Computed values

Compound  System  Theory  Remark  Result
amorphous In-Ga oxide (In:Ga = 3:1)  In atom (neighbours O at 2.16, 2.17, 2.20, 2.27, 2.33 and 2.33 Å; nearest metal In at 3.31 Å; 2.8 Å from the defect) at interstitial H (charge +1; as a hydroxyl; nearest metals In at 2.7 Å, In at 2.7 Å, In at 2.8 Å, Ga at 3.1 Å and In at 3.5 Å)  r2SCAN ΔSCF  not checked against measurements; a learned potential made the glass; without the cell's charged background, about 0.2 eV higher per unit of positive charge  ΔBE(In 3d) relative to the In mean in the defect-free film 0.61 eV
amorphous oxide with a metal composition of In:Ga:Zn = 3:2:1  metal atom (of those within 4 Å) whose 1s level changes most at interstitial H (charge +1)  LAK ΔSCF on r2SCAN geometries  not checked against measurements; a learned potential made the glass; without the cell's charged background, about 0.2 eV higher per unit of positive charge; some sites include a lasting rearrangement of the glass  minimum In 3d core-level binding-energy shift over 12 In sites (relative to the In mean in the defect-free film) -0.27 eV; In 3d core-level shift (CLS) from the mean In 3d BE of the defect-free film, maximum across the 12 sites that are In 0.67 eV; Zn 2p BE shift vs. the defect-free film's Zn mean (average of 4 Zn sites) 0.38 eV; minimum Zn 2p core-level binding-energy shift over 4 Zn sites (relative to the Zn mean in the defect-free film) 0.15 eV; Zn 2p core-level shift (CLS) from the mean Zn 2p BE of the defect-free film, maximum across the 4 sites that are Zn 0.66 eV
amorphous In-Zn oxide (In:Zn = 2:1)  In atom (neighbours O at 2.03, 2.12, 2.18, 2.24 and 2.26 Å; nearest metal In at 3.08 Å; 3.99 Å from the defect) at an O vacancy (charge +2; the missing O was bonded to 3 In and 1 Zn; nearest metals Zn at 2.1 Å, In at 2.4 Å, In at 2.5 Å, In at 3.0 Å and Zn at 3.7 Å)  HSE06 ΔSCF on r2SCAN geometries  not checked against measurements; a learned potential made the glass; includes a lasting rearrangement of the glass; without the cell's charged background, about 0.2 eV higher per unit of positive charge  ΔBE(In 3d) relative to the In mean in the defect-free film 0.14 eV
amorphous In2O3 (a-In2O3)  In atom (neighbours O at 2.06, 2.10, 2.16, 2.16 and 2.31 Å; nearest metal In at 3.13 Å; 2.87 Å from the defect) at interstitial H (charge +1; as a hydroxyl; nearest metals In at 2.6 Å, In at 2.7 Å, In at 2.8 Å, In at 2.9 Å and In at 2.9 Å)  r2SCAN ΔSCF  not checked against measurements; a learned potential made the glass; without the cell's charged background, about 0.2 eV higher per unit of positive charge  ΔBE(In 3d) relative to the In mean in the defect-free film 0.25 eV
amorphous ternary oxide containing indium and gallium in a mole ratio of 1 to 1  In atom (with a share of the trapped electrons; neighbours O at 2.15, 2.18, 2.20 and 2.47 Å; nearest metal Ga at 2.70 Å; 2.86 Å from the defect) at interstitial H (charge -1; as a hydroxyl; nearest metals Ga at 2.3 Å, Ga at 2.5 Å, In at 2.6 Å, Ga at 2.6 Å and In at 2.9 Å)  r2SCAN ΔSCF  not checked against measurements; a learned potential made the glass; metals trap two of the electrons, and in HSE06 such forms are almost never as stable as charge +1; includes a lasting rearrangement of the glass; without the cell's charged background, about 0.2 eV higher per unit of positive charge  ΔBE(In 3d) relative to the In mean in the defect-free film -0.07 eV
amorphous ternary oxide containing indium and zinc in a mole ratio of 5 to 1  In atom (neighbours O at 2.03, 2.12 and 2.19 Å; H at 1.78 Å; nearest metal Zn at 3.30 Å; 1.78 Å from the defect) at an O vacancy holding one H (charge +1; as H on metal; the missing O was bonded to 4 In; nearest metals In at 2.0 Å, In at 2.4 Å, In at 2.5 Å, In at 2.7 Å and Zn at 3.1 Å)  LAK ΔSCF on r2SCAN geometries  not checked against measurements; a learned potential made the glass; without the cell's charged background, about 0.2 eV higher per unit of positive charge  ΔBE(In 3d) relative to the In mean in the defect-free film 0.45 eV
amorphous ternary oxide containing indium and gallium in a mole ratio of 2 to 1  In atom (with a share of the trapped electrons; neighbours O at 2.12, 2.14, 2.20, 2.24 and 2.36 Å; nearest metal Ga at 3.08 Å; 2.83 Å from the defect) at interstitial H (charge -1; as a hydroxyl; nearest metals In at 2.5 Å, Ga at 2.7 Å, In at 2.8 Å, In at 2.8 Å and Ga at 2.9 Å)  r2SCAN ΔSCF  not checked against measurements; a learned potential made the glass; it may ionize in a larger cell; metals trap two of the electrons, and in HSE06 such forms are almost never as stable as charge +1; includes a lasting rearrangement of the glass; without the cell's charged background, about 0.2 eV higher per unit of positive charge  ΔBE(In 3d) relative to the In mean in the defect-free film -0.17 eV
amorphous oxide with a metal composition of In:Ga:Zn = 5:1:3  In atom (with a share of the trapped electrons; neighbours O at 2.16, 2.33, 2.41 and 2.51 Å; nearest metal In at 2.86 Å; 2.0 Å from the defect) at an O vacancy holding one H (charge -1; as H on metal; the missing O was bonded to 3 In and 1 Zn; nearest metals In at 2.0 Å, In at 2.0 Å, Zn at 2.3 Å, In at 2.5 Å and In at 3.7 Å)  LAK ΔSCF on r2SCAN geometries  not checked against measurements; a learned potential made the glass; it may ionize in a larger cell; metals trap two of the electrons, and in HSE06 such forms are almost never as stable as charge +1; without the cell's charged background, about 0.2 eV higher per unit of positive charge  ΔBE(In 3d) relative to the In mean in the defect-free film -0.35 eV